With r²SCAN, we obtain for ZnSbBiS (space group P4/nmm) (at 3 GPa) a lattice constant a of 4.509 Å, a c of 9.142 Å, a calculated density of 7.651 g/cm3 and a mean nearest-neighbor separation of 2.734 Å.